Simulation summary

Task: estimate the HSE06 result for NaCu2H2Se2O10 (C2/m).
Answer: calculated energy of the lowest unoccupied state relative to the highest occupied state 0.035 eV and largest on-site spin moment 0.491 μB

Task: estimate the HSE06 result for a (001)-oriented surface of LaBrI2 (No. 11) (film thickness 15.0 Å).
Answer: surface energy γ 0.02 J m-2

Task: estimate the PBEsol+DMFT result for the (110) surface of MnAlSi (I4mm) (10.6 Å film).
Answer: long-time d-shell moment in the paramagnet (maximum over sites) 2.333 μB and max. d-shell μ_inst 2.839 μB

Task: estimate the GGA-PBEsol result for Ta2WCo12 (No. 87).
Answer: volume per atom 11.4 Å^3/atom

Q: What does r²SCAN give for Ca4Bi2Sb (No. 122)?
A: The lattice parameter a is 9.561 Å and the lattice parameter c is 9.644 Å.

Task: estimate the Stillinger-Weber (force field) result for a (110)-oriented surface of ordered Cd0.5Zn0.5S (No. 26) (film thickness 10.2 Å).
Answer: surface energy γ 0.90 J m-2

Q: What does r²SCAN give for a (10-10)-oriented slab of Zr2NiZn3 (thickness ≈ 9 Å, indices referred to the ordered cell, Hg substituted for the outermost Zn)?
A: The net magnetization is 0.28 μ_B/atom.

Task: estimate the HSE06 result for Sc6FeRu8Sn3 (No. 162) (distant dopant pair).
Answer: electronic DOS in a window of about ±0.4 eV centered on the Fermi energy 0.380 states/eV per atom, spin polarisation of the electronic states near the Fermi level -3.27 %, M_tot per cell 5.327 μB and largest on-site spin moment 3.164 μB